rhombohedral Zn₂Fe₃GaO₈ in R3̄m
functional: r2SCAN+U
net spin moment: 0.00 μB per atom

orthorhombic Zn₂AuF₅ in Cmcm
functional: r2SCAN0
net spin moment: 0.00 μB per atom

cubic Fe₆Ga₂B in Fm3̄m
functional: r²SCAN
net spin moment: 1.63 μB per atom

monoclinic Na₃TlFe₂O₆ in C2/m
functional: r2SCAN+U
net spin moment: 0.00 μB per atom

KBO2 in R-3c
functional: r2SCAN+rVV10
net spin moment: 0.00 μB per atom

triclinic Rb₄TiO₄ in P1̄
functional: r²SCAN
net spin moment: 0.00 μB per atom

rhombohedral SrGe(BO₃)₂ in R3̄
functional: r²SCAN
net spin moment: 0.00 μB per atom

trigonal MoTeS in P3̄m1
functional: r2SCAN+rVV10
net spin moment: 0.00 μB per atom

orthorhombic CuRhSnS₄ in Imma
functional: r²SCAN
net spin moment: 0.00 μB per atom

monoclinic Ba₅GeBr₅ in C2/m
functional: r²SCAN
net spin moment: 0.00 μB per atom

monoclinic Ta₂Mo₂C₃ in C2/m
functional: r²SCAN
net spin moment: 0.00 μB per atom

tetragonal HgTeSe₂ in P4₂/mmc
functional: rev-vdW-DF2
net spin moment: 0.00 μB per atom

orthorhombic Hf₂VFeAl₂ in Amm2
functional: r²SCAN
net spin moment: 0.27 μB per atom

antiperovskite Y₃TlC
functional: r²SCAN
net spin moment: 0.00 μB per atom

Cs2NaGaF6 in R-3m
functional: r²SCAN
net spin moment: 0.00 μB per atom

LaVGe3 in P63/mmc
functional: r2SCAN+rVV10
net spin moment: 0.00 μB per atom